| compound | symmetry | case | method | remark | result |
|---|---|---|---|---|---|
| Gd-doped tetragonal (P42/nmc) HfO2 with Gd on 6.25% of cation sites and compensating vacancies on 1.56% of O sites | - | fully relaxed Hf30Gd2O63 supercell, one special quasi-random structure | hybrid DFT (HSE06) | the same calculation in r2SCAN+rVV10 missed its lab check; the tetragonal cell is distorted, and is tetragonal only on average; the cell is held, and may deform if free; functionals disagree widely | average low-frequency dielectric constant at constant strain 27.1; smallest principal component of the clamped static dielectric tensor 21.4; intermediate principal static dielectric constant at constant strain 28.4; highest principal static relative permittivity at constant strain 31.7 |
| TiN(100) (clean surface) | - | reaction C5H4N* + H2O → pyridine + OH* at a full inhibitor layer of pyridine (bound by pyridine → C5H4N* + ½ H2; 4.5 per nm²), 1.78 nm² periodic slab, gas held at 10 Pa | transition-state theory on r2SCAN+rVV10 | this method missed its lab check on layers' densities and losses | Arrhenius Ea of the reaction from the adsorbed state at 250 °C 0.18 eV; log10 of the attempt frequency for reaction from the adsorbed state in s⁻¹ at 250 °C 12.8; decadic logarithm of the rate coefficient in s⁻¹ for reaction out of the adsorbed state at 250 °C 11.0; log10 of the backward rate constant (s⁻¹) at 250 °C 3.2; EA (Arrhenius) for volatile product desorption at 250 °C 1.14 eV; log10 of the pre-exponential factor for product desorption in s⁻¹ at 250 °C 17.7 |
| Si32P4O74 supercell representing PSG with Si/P = 8 | - | one Xe atom | transition-state theory on PBE0-D3(BJ) on r2SCAN+rVV10 geometries | not checked against measurements; the glass is a bond-switching model; uncertain by an order of magnitude or more; a real film may be far more permeable; in some cells the gas only turns or shifts at the saddle, or counted from a lower form of the glass | 5-cell median of log₁₀ permeability at 25 °C in the dilute limit, with permeability in mol·m/(m²·s·Pa) -52.6; 5-cell median of log₁₀ permeability at 200 °C in the dilute limit, with permeability in mol·m/(m²·s·Pa) -38.5; 5-cell median of log₁₀ permeability at 400 °C in the dilute limit, with permeability in mol·m/(m²·s·Pa) -31.4; 5-cell median of log₁₀ permeability at 900 °C in the dilute limit, with permeability in mol·m/(m²·s·Pa) -24.1 |
| tetragonal pentamolybdenum trisilicide | I4/mcm | (101) face, outer planes as cut: Si/Mo/Mo/Si at depths of 0.0/0.4/1.1/1.5 Å, axes: 9.7 × 9.7 × 4.9 Å | RPBE//rev-vdW-DF2 | not checked against measurements | surface formation energy (at mid-range chemical potentials) 2.19 J m-2 |
| reactant complex of the gas-phase protolysis WH2Cp2 + HCOOH → WH2(HCOO)Cp + CpH | - | singlet state | PBE0-D3(BJ)//ωB97X-D3(BJ) | not checked against measurements | H_rel (298 K, separated reactants as zero) -42.2 kJ/mol |
| a-SiO2 (4.1 OH/nm²) | - | C atom (in C2F3O2; bonded to 2 O and C) of the adsorbed product of the step OH* + CF3COOH → O2CCF3* + H2O, adsorbate coverage of 0.69 per nm² | PBEsol ΔSCF on r2SCAN+rVV10 geometries | not checked against measurements; one small patch, and a learned potential made the glass; the surface is metastable, as it has a lower form; the product may have lower forms; less sure, as electrons probably drifted into a level that the hole pulls down | C 1s binding energy shift relative to C bonded to 2 O and C in gas-phase CF3COOH -0.63 eV |
| wurtzite GaN alloyed with Zn and Si at 4.17% and 4.17% of the cation sites, respectively | - | cell relaxed to zero stress, single Ga44Zn2Si2N48 SQS, all units switched together via the layered hexagonal phase | r2SCAN+rVV10 | - | mean anion–cation relative displacement 1.275 Å; effective charge per anion over the polarization reversal path -2.97 e |
| 2Si+1Ga-backed N dangling-bond trap near Si3N4 on polar-face Al0.25Ga0.75N | - | 1.5 Å into the amorphous Si3N4 from interface 1, the metal face, (0001), of Al0.25Ga0.75N against Si3N4, total charge 0, reaction: N• + H2 → N-H + H | HISS + transition-state theory with a kT/h prefactor | one path at one site in one model; the bonds that change differ from those named; the released atom ends up bonded, not free; more than one step, with one saddle converged; not checked against measurements | base-10 logarithm of the reverse rate constant (s⁻¹) including zero-point energy at 125 °C -19.8; base-10 logarithm of the reverse rate constant (s⁻¹) including zero-point energy at 400 °C -6.2 |
| amorphous indium gallium zinc oxide with an atomic ratio of In:Ga:Zn = 2:1:1 | - | Ga atom (neighbours O at 1.83, 1.87 and 1.89 Å; H at 1.60 Å; nearest metal Ga at 3.14 Å; 1.6 Å from the defect) at interstitial H (charge -1; as H on metal; nearest metals Ga at 1.6 Å, In at 2.1 Å, Ga at 2.9 Å, Ga at 3.3 Å and Ga at 3.7 Å) | LAK ΔSCF on r2SCAN geometries | not checked against measurements; a learned potential made the glass; usually not the lowest form at this charge; includes a lasting rearrangement of the glass; without the cell's charged background, about 0.2 eV higher per unit of positive charge | Ga 2p chemical shift in binding energy, referenced to the average of all Ga sites in the defect-free film -0.33 eV |
| combined attack of H3PO4(aq) and H3O⁺(aq) that cleaves the Si–N bond in silicon nitride modeled as the cluster Si(NH2)3-N(SiH3)2 | - | 3 additional explicit water molecules, 1 M preassociated etchant, associative pathway | ωB97M-V/SMD//B3LYP-D4 | this method missed its lab check; probably overstates the barrier, as another protonated group would leave first; ωB97M-V's Si-N barriers are far below those from measured etch rates | gas-phase electronic energy component of the Gibbs free energy of activation at 25 °C 111.7 kJ/mol; implicit solvation contribution to the free energy barrier at 25 °C -53.9 kJ/mol; zero-point energy contribution to the Gibbs free energy of activation at 25 °C -5.0 kJ/mol; thermal correction to ΔH‡ at 25 °C (ZPE not included) -5.4 kJ/mol; entropic component of the activation free energy (−TΔS, 25 °C) 11.0 kJ/mol |
| gas-phase dissociative ionization e⁻ + SiF(NHMe) → SiF + NHMe⁺ (rearranged) + 2 e⁻ | - | - | r2SCAN-D4//ωB97X-D3(BJ) | not checked against measurements | thermochemical threshold at 0 K 10.40 eV |
| extra Sr atom in organosilicate low-k glass (SiCOH) with one methyl group bonded to each Si | - | net charge +2, mean of the cells | HSE06 on r2SCAN geometries | not checked against measurements; the glass is a bond-switching model; a saddle is unconfirmed | ΔE‡ for 10 Å migration from the lowest-energy site 1.61 eV |
| non-crystalline GeO2 | - | reaction Ge-O + H2 → Ge-H + H-O of one molecule with one Ge-O bond, one representative site, d(Ge–O) = 1.75 Å, ∠Ge–O–Ge = 132°, attacked Ge bound to 4 O, leaving O to 2 Ge | r2SCAN+rVV10 | a learned potential made the glass | computed zone-centre energy gap of the cell prior to the molecule's arrival 3.80 eV; computed Γ-point electronic gap of the cell in the initial state (molecule in place, not yet reacted) 3.80 eV |
| missing O atom near the interface of a Si2N2O film on Si(001) | - | 0.1 Å on the Si side of interface 2, site bonded to 2 Si atoms | hybrid DFT (HSE06) | one site in one model | total spin magnetisation in charge state 0 0.00 Bohr magnetons; shortest Si-Si distance across the vacancy in charge state 0 2.47 Å |
| amorphous InGaZnO4 of low density (5.53 g/cm³) | - | O atom (bonded to 1 In, 1 Ga and 1 Zn; 3.19 Å from the defect) at interstitial H (charge +1; as a hydroxyl; nearest metals Zn at 2.5 Å, In at 2.6 Å, In at 2.6 Å, In at 2.7 Å and Ga at 2.9 Å) | DFT (r2SCAN) | not checked against measurements; a learned potential made the glass; without the cell's charged background, about 0.2 eV higher per unit of positive charge; with the core hole its sign may differ | O 1s binding energy shift without final-state effects, relative to the O average in the defect-free film -0.22 eV; initial-state O 1s core-level binding energy shift relative to the same atom in the defect-free structure -0.04 eV |
| lateral H diffusion within the coincidence-lattice interface of Rh(111) on Ti-terminated TiN(111) | - | 16:13 surface unit cells, twist angle 13.9°, in-plane strain in TiN of -0.4% and -0.4% | RPBE | the same calculation in r2SCAN missed its lab check; an idealized interface | solute segregation energy from the preferred site in bulk rhodium (negative for binding) -0.29 eV |
| gaseous BF(OH)2 | - | name: fluorodihydroxyborane | binary-encounter-Bethe (BEB) theory on Hartree-Fock orbitals with an ωB97M-V threshold | not checked against measurements | electron-impact total ionization cross section (TICS) at 200 eV 5.08 Å²; electron-impact total ionization cross section (TICS) at 500 eV 3.29 Å²; electron-impact total ionization cross section (TICS) at 1000 eV 2.07 Å² |
| otherwise H-covered Si(001)-2×1 | - | reaction SiH3* + H* → SiH2* + H2(g) (elimination from an adsorbed fragment; the group's H leaves with the other site's H) at the two atoms of one dimer (Ge-SiH3 and Ge-H), 2.36 nm² cell | r2SCAN+rVV10 | - | zero-point energy correction to the activation energy -0.13 eV |
| beta-gallium oxide | - | (Al(Ga)–O(i)) defect complex, charge -1, spin 1/2, on the Ga site with 6 O at a mean 2.00 Å, about C1 symmetry, nucleus: Al with 6 O at 1.81 to 2.02 Å, part of the defect, 3.47 Å from the atom with the most spin | hybrid DFT (HSE06) | this charge is never the stable one; the isotropic part lacks core polarization | isotropic ²⁷Al HFCC -2.68 MHz; axial part b of the aluminum-27 hyperfine interaction (A∥ = A_iso + 2b) 0.96 MHz |
| aqueous [Y(NO3)(H2O)7]²⁺ | - | dodecahedral, singlet, ligand bound by 1 O; ligand, in any protonation state: nitrate | ωB97M-V/SMD//B3LYP-D4 with 12 explicit outer waters | - | total IAO charge on the outer water molecules 0.71 e |
| amorphous ternary oxide containing gallium and zinc in a mole ratio of 5 to 1 | - | O atom (bonded to 3 Ga and 1 Zn at 1.88 to 2.16 Å), defect-free, melt-quenched sample 1 | LAK on r2SCAN geometries | such values missed their lab check; a learned potential made the glass | ¹⁷O C_Q 2.60 MHz |
| unsupported ultrathin film of rutile-phase SnO2 (P42/mnm) consisting of 5 cation planes parallel to (110) | - | without adsorbed species | r2SCAN+rVV10 | not checked against measurements; the k-mesh can miss a band edge | electron affinity E_vac − EC (bulk EC, avg. of both faces) 6.43 eV |
| Ia-3 phase of In2O3 with gallium incorporated at 1.56% of its indium sites (4.8×10²⁰ dopants per cm³) | - | ordered neutral dopants, site CN = 6 (O neighbors), undoped-host lattice (r2SCAN), site sym. -3, w/o SOC | LAK on r2SCAN geometries | not checked against measurements; another form is close in energy, and other methods may prefer it | rms electron–defect scattering matrix element of the dopant multiplied by supercell volume Ω, for q = 0.54 Å⁻¹ at 0.99 eV from the conduction band edge 11 eV Å³ |
| LaPdSn2 | Cmcm | r2SCAN structure, axes a < c < b | LAK | - | G/A (ballistic) across (001) 0.448 ×10¹⁵ S/m²; G/A (ballistic) across (100) 0.424 ×10¹⁵ S/m²; G/A (ballistic) across (010) 0.284 ×10¹⁵ S/m²; G/A (ballistic) across (110) 0.421 ×10¹⁵ S/m²; G/A (ballistic) across (101) 0.424 ×10¹⁵ S/m²; G/A (ballistic) across (011) 0.443 ×10¹⁵ S/m² |